DFT results

| Compound | Space group | Theory | Remark | B$_0$ [GPa] |
|---|---|---|---|---|
| Mg$_3$ZnO$_4$ | Pm$\bar{3}$m | optB88-vdW | - | 152 |
| defect chalcopyrite CdIn$_2$Se$_4$ | - | r²SCAN | - | 30 |
| Sn$_2$Si$_3$Ge$_5$ | C2 | GFN1-xTB (tight binding) | - | 75 |
| LiAgTaNbO$_6$ | R3 | MACE-MPA-0 (machine-learned potential) | - | 102 |
| PbTaO3 | Pm-3m | LDA | - | 222 |
| In$_3$P$_2$As | P3m1 | GFN1-xTB (tight binding) | - | 62 |
| BaCaTi$_2$O$_6$ | Imm2 | rigid-ion Morse (force field) | doubtful | 168 |
| PdNiGe2 | P4mm | MACE-MPA-0 (machine-learned potential) | - | 107 |